{"formula": "amorphous InGaZnO_x (In/Ga/Zn molar ratio 3/1/1)", "case": "In atom (bonded to 5 O at 2.10 to 2.26 Å), quenched sample no. 8, free of defects", "xc": "HSE06 on r2SCAN geometries", "remark": "such values missed their lab check, which had only other elements; a learned potential made the glass", "¹¹⁵In quadrupolar coupling constant C_Q [MHz]": -174}
{"formula": "single Ta atom adsorbed at the B step edge (triangular microfacet) of Pt(111)", "xc": "transition-state theory on RPBE with PBEsol's prefactor", "remark": "the same calculation in r2SCAN+rVV10 missed its lab check on barriers; the adatom is metastable, as it's lower once it enters or rearranges the surface; only a scale, as the barrier is under 3 kT", "terrace site-to-site jump frequency per path at 400 °C [s⁻¹]": 1.6e+11}
{"formula": "zinc-blende GaAs", "sg": "F-43m", "case": "Ti on Ga's site, neutral, 1 unpaired electron, 1e20 defects/cm³", "xc": "r2SCAN + T-matrix and Boltzmann transport", "remark": "this method missed its lab check; leaves out scattering by the defect's spin or reorientation", "average phonon-defect scattering rate at 0.5 THz due to the mass difference only [ns⁻¹]": 0.0011, "average phonon-defect scattering rate at 1 THz due to the mass difference only [ns⁻¹]": 0.020, "average phonon-defect scattering rate at 1.5 THz due to the mass difference only [ns⁻¹]": 0.15, "average phonon-defect scattering rate at 2 THz due to the mass difference only [ns⁻¹]": 1.0, "average phonon-defect scattering rate at 3 THz due to the mass difference only [ns⁻¹]": 5.4, "average phonon-defect scattering rate at 4 THz due to the mass difference only [ns⁻¹]": 0.88}
{"formula": "A-type La2O3", "case": "Sn substitutional on La, overall spin moment 0 μB when the defect charge is +1, 1 μB when it is 0, metastable arrangement when it is +1", "xc": "DD-r2SCAN + one-dimensional multiphonon theory with HSE06 coupling", "remark": "one charge is never the lowest (negative U); the host also self-traps holes; such values missed their lab check badly, and real capture can be far faster", "σp (direct multiphonon, 300 K, q = 0) [cm²]": 3.4e-24}
{"formula": "NbSi2", "sg": "No. 180", "case": "Ta solute, chemical potentials bounded by the elemental phases or spontaneous vacancy formation, competing compounds not considered", "xc": "PBEsol on r2SCAN geometries", "remark": "not checked against measurements", "equilibrium interstitial diffusion activation energy Q in the Nb-rich limit, measured from its lowest-energy site [eV]": 5.46, "equilibrium interstitial diffusion activation energy Q in the Si-rich limit, measured from its lowest-energy site [eV]": 7.43}
{"formula": "HfZrO4", "sg": "Pc", "case": "W on Hf's site next to interstitial H, net spin 1 μB at charge +2 and 2 μB at charge +1, in a metastable form at charge +2", "xc": "r2SCAN", "remark": "the pair isn't bound at some charges; the host also self-traps holes; such energies were too low in their lab check", "vertical transition energy for radiative hole capture, initial charge state +1 [eV]": 1.58, "vertical optical transition energy for hole ionization at q = +2 [eV]": 3.20}
{"formula": "amorphous form of In2O3", "case": "O atom (bonded to 4 In; 2.85 Å from the defect) at interstitial H (charge -1; as H on metal; nearest metals In at 2.1 Å, In at 2.2 Å, In at 2.4 Å, In at 2.5 Å and In at 3.2 Å)", "xc": "HSE06 on r2SCAN geometries", "remark": "such values missed their lab check; a learned potential made the glass; usually not the lowest form at this charge; includes a lasting rearrangement of the glass", "C_Q (e²qQ/h) of ¹⁷O [MHz]": 1.87}
{"formula": "amorphous InGaZnO_x (In/Ga/Zn molar ratio 2/2/1)", "case": "O atom (bonded to 3 In and 1 Ga; 3.31 Å from the defect) at interstitial H (charge -1; as a hydroxyl; nearest metals In at 2.6 Å, Ga at 2.7 Å, In at 2.8 Å, Ga at 2.8 Å and In at 2.8 Å)", "xc": "LAK on r2SCAN geometries", "remark": "such values missed their lab check; a learned potential made the glass; metals trap two of the electrons, and in HSE06 such forms are almost never as stable as charge +1; includes a lasting rearrangement of the glass", "C_Q (e²qQ/h) of ¹⁷O [MHz]": 2.25}
{"formula": "ferroelectric LiNbO3", "case": "Pd substitutional on Li, μi = μi(pure element) for every species", "xc": "r2SCAN with HSE06 band edges", "remark": "not checked against measurements", "energy of defect formation with the Fermi level at the gap centre [eV]": 4.05, "favoured charge state with the Fermi energy at the middle of the band gap [e]": 3}
{"formula": "amorphous form of Ga2O3", "case": "Ga atom (bonded to 4 O at 1.80 to 1.83 Å), quenched sample no. 7, free of defects", "xc": "HSE06 on r2SCAN geometries", "remark": "such values missed their lab check; a learned potential made the glass", "⁷¹Ga quadrupolar coupling constant C_Q [MHz]": 13.8}
{"formula": "*HCOOH → *COOH + *H on CO*-precovered Ir(111), 3.9 CO* nm⁻²", "case": "slab area 1.03 × 10⁻¹⁴ cm² per cell", "xc": "harmonic transition-state theory on RPBE//rev-vdW-DF2", "remark": "any barrier to entering the layer is left out", "common logarithm of the reaction probability per surface collision from the gas phase at 300 °C, layer blocking not included": -13.8}
{"formula": "H_i at the SiO2/Al0.25Ga0.75N interface for both polarities of Al0.25Ga0.75N", "case": "1.0 Å into the amorphous SiO2 from interface 1, the metal face, (0001), of Al0.25Ga0.75N against SiO2, bonded to 1 O at charge +1, bonded to 1 Ga at charge -1, Fermi level at the VBM of Al0.25Ga0.75N, against H2 molecules", "xc": "HSE06", "remark": "one site in one model; not checked against measurements", "E_f (q = +1) [eV]": -2.92, "E_f (q = -1) [eV]": 2.74}
{"formula": "HMe-amd adsorbed on Al-terminated Ni2Al3(10-11)", "case": "HMe-amd: N,N'-dimethylacetamidine", "xc": "r2SCAN+rVV10//rev-vdW-DF2", "remark": "the same calculation in rev-vdW-DF2 missed its lab check on binding energies", "adsorption free energy in the harmonic approximation at 200 °C and 10 Pa [eV]": -1.20, "adsorption free energy in the harmonic approximation at 300 °C and 10 Pa [eV]": -0.88, "adsorption free energy in the harmonic approximation at 400 °C and 10 Pa [eV]": -0.56}
{"formula": "solution reaction HCl + Al(NH2)2(NH3)(NHAl(NH2)2(NH3)) → AlCl(NH2)2(NH3) + Al(NH2)3(NH3) (solvent: water)", "case": "undissociated solutes at 1 mol L⁻¹ in pure water, no explicit solvent molecules", "xc": "r2SCAN-D4/SMD//B3LYP-D4", "remark": "checked against only a few measurements", "G(products) − G(reactants) at 25 °C [kJ/mol]": -97.3}
{"formula": "zincblende SiGe", "sg": "No. 216", "case": "vacancy–Sn complex (Vac(Si)–Sn(Ge)), an ordered alloy, charge +1, spin 1/2, about Cs symmetry, nucleus: Ge with 3 Si at 2.40 to 2.44 Å, 3.86 Å from the atom with the most spin, mean of 2 alike", "xc": "DD-PBE0 on HSE06 geometries", "remark": "sensitive to the k-mesh", "net spin within the atom's Voronoi cell [electrons]": 0.060}
{"formula": "pristine (111) facet of Rh", "case": "ordered monolayer of the phosphonic acid C18H39O3P (R-PO(OH)2 → RPO3* + H2, R = octadecyl), 4.02 molecules per square nanometre, with 1 in the computational cell", "xc": "rev-vdW-DF2", "remark": "this kind of calculation missed its lab check; such changes were mostly too negative", "change in work function after coating (Δφ) [eV]": -1.12}
{"formula": "HfAu3", "sg": "No. 59", "case": "a < b setting", "xc": "RPBE", "remark": "not checked against measurements", "electron-phonon interaction constant lambda": 0.381, "λtr along the a axis": 0.384, "transport electron-phonon coupling constant λtr along b": 0.422, "λtr,c": 0.400, "ωln (log-averaged phonon frequency) [meV]": 8.56}
{"formula": "freestanding (010)-oriented ZrO2 thin film 4 cation layers thick, cut from the ferroelectric orthorhombic Pca2_1 phase", "case": "polar c axis, coverage of 2 H2O per 27 Å² on each face", "xc": "r2SCAN+rVV10", "remark": "not checked against measurements; the bare film is only metastable; it may have no barrier to the lower form; sensitive to the arrangement of H; only metastable", "shift in bulk-based ionization potential from the bare-slab value (averaged over both surfaces) [eV]": -0.42}
{"formula": "one Mo adatom on monolayer WSe2 stretched biaxially by 1.5%", "xc": "HSE06//r2SCAN+rVV10", "remark": "the same calculation in r2SCAN+rVV10 missed its lab check on barriers", "lowest hopping diffusion barrier [eV]": 0.035}
{"formula": "amorphous In-Ga mixed oxide with a molar In-to-Ga ratio of 1:5", "case": "O atom (neighbours Ga at 1.86 Å (which has 4 O), Ga at 1.91 Å (5 O), In at 2.14 Å (6 O); 3.73 Å from the defect) at an O vacancy (charge +2; the missing O was bonded to 1 In and 2 Ga; nearest metals Ga at 2.5 Å, In at 2.7 Å, In at 3.4 Å, Ga at 3.6 Å and Ga at 3.7 Å), broadened by 1 eV, energy scale aligned to the experimental peak of ZnO", "xc": "LAK with a full core hole on r2SCAN geometries", "remark": "not checked against measurements; a learned potential made the glass; includes a lasting rearrangement of the glass", "cross section at the 1st of 3 maxima in the O K-edge NEXAFS spectrum [Mb]": 0.92, "O K-edge XAS intensity at the top of peak 2 of 3 (as a cross section) [Mb]": 0.84, "O K-edge absorption cross section at the 3rd of 3 peaks [Mb]": 0.83}
{"formula": "cuprite (Cu2O)", "case": "Cu vacancy defect, overall spin moment 1 μB when the defect charge is 0, 0 μB when it is -1, metastable arrangement when it is 0", "xc": "HSE06", "E(0/-) - E_VBM [eV]": 0.34, "E_CBM - E(0/-) [eV]": 1.69}
{"formula": "bare C54-TiSi2(001)", "case": "O atom (bonded to S, and to Si and Ti of the surface) of intact adsorbed SO2, coverage 0.64 per nm²", "xc": "r2SCAN+rVV10", "remark": "the thin slab distorts; the surface is metastable, as it has a lower form; at best metastable, as a reacted form is lower", "r(O-S) [Å]": 1.65, "adsorbate–surface O–Si bond length [Å]": 1.88, "adsorbate–surface O–Ti bond length [Å]": 2.33, "height above the topmost non-hydrogen atom of the adsorbate-free surface [Å]": 1.5}
{"formula": "Ge", "case": "H–Ga complex (H(i)–Ga(Ge)), at the measured lattice, charge 0, Cs but nearly C3v symmetry, local vibrational mode: the 2nd highest of 3", "xc": "r2SCAN", "remark": "less sure, as it changed much with one k-point", "mode kinetic energy fraction on the defect H": 0.39, "mode KE fraction on one Ga (1.70 Å from defect H)": 0.16, "modal KE fraction (nearby Ge, higher value of 2)": 0.09, "fractional contribution of a nearby germanium atom to the kinetic energy of the mode (lesser of 2 such contributions)": 0.08, "mode KE fraction on one Ge (1.57 Å from defect H)": 0.04, "angle of the mode eigenvector to a ⟨110⟩ axis at the defect's hydrogen atom [degrees]": 13}
{"formula": "o-HfO2", "sg": "No. 29", "case": "Ti–N complex (Ti(Hf)–N(O)), charge 0, spin 1/2, on the O site with 3 Hf at a mean 2.10 Å, about C1 symmetry, nucleus: O with 3 Hf at 2.02 to 2.16 Å, 2.69 Å from the atom with the most spin", "xc": "HSE06", "remark": "this charge is never the stable one; the electron may be partly the host's own", "p contribution to the site's PAW-sphere spin magnetisation [electrons]": 0.030}
{"formula": "amorphous InGaZnO4 with 6.9 OH/nm²", "case": "band of the O-H stretch of OH bonded to Al and Zn (one mode per cell) at the reacting site after the step O-AlCl2* + H2O → O-AlCl(OH)* + HCl (earlier: AlCl3 monomer binds at O-H and loses Cl as HCl), computational cell 1.2 nm² in area", "xc": "r2SCAN+rVV10", "remark": "such values missed their lab check in r2SCAN+rVV10; one small patch, and a learned potential made the glass; noisy force constants; the product may have lower forms", "harmonic frequency ω [1/cm]": 3810, "0→1 transition wavenumber (Morse oscillator estimate) [1/cm]": 3622, "harmonic frequency ω of the deuterated analog (D for H) [1/cm]": 2774}
{"formula": "α-cristobalite SiO2(101) with 4.9 single silanols per nm²", "case": "band of the O-H stretch of weakly hydrogen-bonded OH bonded to Si (the lower in wavenumber of 2 such; one mode per cell) at the reacting site before the step O-H* + BCl3 → O-BCl2* + HCl, 1.6 nm² cell", "xc": "rev-vdW-DF2", "remark": "such values missed their lab check in r2SCAN+rVV10", "harmonic frequency ω [1/cm]": 3540}
{"formula": "W diffusion in Ru (bulk)", "xc": "r2SCAN+rVV10", "remark": "the same calculation in r2SCAN missed its lab check", "migration energy of the W–vacancy pair on Ru sites [eV]": 2.51}
{"formula": "one Ge adatom on 4H-polytype SiC(0001) with every top Si capped by one H", "xc": "rev-vdW-DF2", "remark": "not checked against measurements; the adatom is metastable, as it's lower once it enters or rearranges the surface; it has partly or wholly broken a bond of the surface", "adatom binding energy relative to the free atom (negative = bound) [eV]": -1.604}
{"formula": "threefold-coordinated Si atom bonded to two Si and one O, close to the SiO2/Si(001) interface", "case": "1.2 Å into the Si from interface 1, total charge 0, reaction: Si-H + NH3 → Si-NH2 + H2", "xc": "r2SCAN", "remark": "one path at one site in one model; not checked against measurements", "forward reaction barrier [eV]": 0.82, "activation energy of the reverse reaction [eV]": 0.94, "energy of the final state relative to the initial state [eV]": -0.12}
{"formula": "cubic BAs", "sg": "F-43m", "case": "Si on B's site next to a vacancy of B, charge -2, atom: As with 3 B at 2.07 Å, 2.0 Å from the defect", "xc": "HSE06 ΔSCF on r2SCAN geometries", "remark": "such values missed their lab check; one k-point can split like atoms by about 0.3 eV", "As 3d core-level binding energy shift from the defect-free crystal [eV]": -2.19}
{"formula": "Si(100)-(2×1), with one F on each dimer atom", "case": "N atom (in C8H24N4Zr; bonded to 2 C and Zr, and to Si of the surface; one of 2 alike) of reacted Zr(NMe2)4 (split into C4H12F2N2Zr (with F2 from the slab, with no bond to the surface) and 2 × C2H6N (on Si)), coverage 0.85 per nm²", "xc": "HSE06 ΔSCF on r2SCAN+rVV10 geometries", "remark": "not checked against measurements; other products may be lower", "N 1s XPS chemical shift referenced to nitrogen bonded to 2 C and Zr in gaseous tetrakis(dimethylamido)zirconium(IV) [eV]": 1.66}
{"formula": "gaseous SiH3O", "case": "name: siloxy radical", "xc": "binary-encounter-Bethe (BEB) theory on G0W0 levels//ωB97X-D3(BJ)", "remark": "not checked against measurements", "electron kinetic energy at the ionisation cross-section peak (E_peak) [eV]": 76}